{"formula": "TiZnAl", "sg": "P63/mmc, No. 194", "xc": "HSE12s", "shear modulus (Hill average) [GPa]": 89.46, "Young's modulus (Hill average) [GPa]": 214.1, "elastic constant C11 [GPa]": 236.3, "elastic constant C12 [GPa]": 72.63, "elastic constant C13 [GPa]": 50.63, "elastic constant C33 [GPa]": 238.4}
{"formula": "UPdCu4", "sg": "F-43m, No. 216", "xc": "PBEsol", "shear modulus (Hill average) [GPa]": 72.99, "Young's modulus (Hill average) [GPa]": 192.0, "elastic constant C11 [GPa]": 265.2, "elastic constant C12 [GPa]": 127.1, "elastic constant C44 [GPa]": 75.72}
{"formula": "Ni7Au2", "sg": "P-62m", "xc": "EAM (force field)", "shear modulus (Hill average) [GPa]": 22.42, "Young's modulus (Hill average) [GPa]": 63.73, "elastic constant C11 [GPa]": 192.6, "elastic constant C12 [GPa]": 126.0, "elastic constant C13 [GPa]": 84.59, "elastic constant C33 [GPa]": 236.0}
{"formula": "Li2SnF6", "sg": "P-31m", "xc": "PBEsol", "shear modulus (Hill average) [GPa]": 38.07, "Young's modulus (Hill average) [GPa]": 94.80, "elastic constant C11 [GPa]": 101.8, "elastic constant C12 [GPa]": 31.95, "elastic constant C13 [GPa]": 44.59}
{"formula": "Fe2PdAlC", "sg": "P4/mmm, No. 123", "xc": "r2SCAN", "remark": "doubtful", "shear modulus (Hill average) [GPa]": 65.63, "Young's modulus (Hill average) [GPa]": 174.5, "elastic constant C11 [GPa]": 294.2, "elastic constant C12 [GPa]": 149.7, "elastic constant C13 [GPa]": 81.09, "elastic constant C33 [GPa]": 324.4}
{"formula": "Hf5Co", "sg": "Cmmm, No. 65", "xc": "PET-OMat-S (machine-learned potential)", "shear modulus (Hill average) [GPa]": 44.11, "Young's modulus (Hill average) [GPa]": 116.8, "Poisson's ratio (Hill average)": 0.325, "longitudinal speed of sound in a polycrystal [km/s]": 3.597, "transverse speed of sound in a polycrystal [km/s]": 1.833, "elastic Debye temperature [K]": 225.1}
{"formula": "ordered AlP0.75As0.25", "sg": "R3m, No. 160", "xc": "GFN1-xTB (tight binding)", "shear modulus (Hill average) [GPa]": 35.52, "Young's modulus (Hill average) [GPa]": 90.96, "elastic constant C11 [GPa]": 124.5, "elastic constant C12 [GPa]": 45.53, "elastic constant C13 [GPa]": 37.09, "elastic constant C33 [GPa]": 132.6}
{"formula": "Ti2SiGeO8", "sg": "I-4m2", "xc": "MACE-MPA-0+D3(BJ) (machine-learned potential)", "shear modulus (Hill average) [GPa]": 62.42, "Young's modulus (Hill average) [GPa]": 170.7, "elastic constant C11 [GPa]": 347.8, "elastic constant C12 [GPa]": 139.6, "elastic constant C13 [GPa]": 143.7, "elastic constant C33 [GPa]": 376.6}
{"formula": "Ni3PdPt4Ga4", "sg": "Cm, No. 8", "xc": "SevenNet-l3i5 (machine-learned potential)", "shear modulus (Hill average) [GPa]": 31.50, "Young's modulus (Hill average) [GPa]": 88.57, "Poisson's ratio (Hill average)": 0.406, "longitudinal speed of sound in a polycrystal [km/s]": 3.906, "transverse speed of sound in a polycrystal [km/s]": 1.554, "elastic Debye temperature [K]": 216.3}
{"formula": "ScNaSnS4", "sg": "Imma", "xc": "PBEsol", "shear modulus (Hill average) [GPa]": 14.73, "Young's modulus (Hill average) [GPa]": 40.54, "Poisson's ratio (Hill average)": 0.376, "longitudinal speed of sound in a polycrystal [km/s]": 4.787, "transverse speed of sound in a polycrystal [km/s]": 2.135}
{"formula": "krypton", "sg": "P63/mmc, No. 194", "xc": "r²SCAN+D3(BJ)", "shear modulus (Hill average) [GPa]": 1.90, "Young's modulus (Hill average) [GPa]": 4.75, "energy relative to the fcc structure [meV/atom]": 0.00, "Poisson's ratio (Hill average)": 0.249}
{"formula": "CsHg2GaTe4", "sg": "I222, No. 23", "case": "with the lattice vectors of CsHg2InTe4", "xc": "PET-OMat-S (machine-learned potential)", "shear modulus (Hill average) [GPa]": 3.97, "Young's modulus (Hill average) [GPa]": 9.96, "Poisson's ratio (Hill average)": 0.255, "longitudinal speed of sound in a polycrystal [km/s]": 1.518, "transverse speed of sound in a polycrystal [km/s]": 0.871, "elastic Debye temperature [K]": 81.46}
{"formula": "VZr2NbO8", "sg": "Cmm2", "xc": "PET-OMat-S (machine-learned potential)", "shear modulus (Hill average) [GPa]": 76.38, "Young's modulus (Hill average) [GPa]": 201.9, "Poisson's ratio (Hill average)": 0.322, "longitudinal speed of sound in a polycrystal [km/s]": 7.571, "transverse speed of sound in a polycrystal [km/s]": 3.879, "elastic Debye temperature [K]": 559.1}
{"formula": "In6AlAsP2Sb4", "sg": "Cm, No. 8", "xc": "PET-MAD-S 1.6 (machine-learned potential)", "shear modulus (Hill average) [GPa]": 24.69, "Young's modulus (Hill average) [GPa]": 63.76, "Poisson's ratio (Hill average)": 0.291, "Vickers hardness (empirical estimate) [GPa]": 3.728, "longitudinal speed of sound in a polycrystal [km/s]": 3.984, "transverse speed of sound in a polycrystal [km/s]": 2.163}
{"formula": "β-polonium", "xc": "PET-MAD-S 1.6 (machine-learned potential)", "shear modulus (Hill average) [GPa]": 7.44, "Young's modulus (Hill average) [GPa]": 21.12, "elastic constant C11 [GPa]": 58.69, "elastic constant C12 [GPa]": 36.06, "elastic constant C13 [GPa]": 43.60, "elastic constant C33 [GPa]": 43.01}
{"formula": "Zn4MnSe4Te", "sg": "I-4, No. 82", "xc": "HSE06", "shear modulus (Hill average) [GPa]": 24.51, "Young's modulus (Hill average) [GPa]": 64.23, "elastic constant C11 [GPa]": 83.35, "elastic constant C12 [GPa]": 39.84, "elastic constant C13 [GPa]": 46.12, "elastic constant C33 [GPa]": 77.30}